DFT results

Formula; Symmetry; System; Functional; E_form (E_F at midgap) [eV]
ordered ZnTe0.5Se0.5; #115; tellurium antisite on the selenium site, optimal growth conditions for forming the defect; r2SCAN+rVV10 with HSE06 band edges; -0.01
cristobalite-type boron arsenate; -; chlorine substituting for oxygen, optimal growth conditions for forming the defect; r2SCAN with HSE06 band edges; 2.61